DFT results

[r²SCAN+D3(BJ)] tetragonal ordered Ga₀.₅Al₀.₅P in I4̄2d, (1 1 0) facet, 9.6 Å thick film: E_vac − E_VBM = 5.76 eV
[r²SCAN+rVV10] trigonal Cu₂InAlO₄ in P3̄m1, (101̄0) facet, 8.0 Å thick film: E_vac − E_VBM = 4.88 eV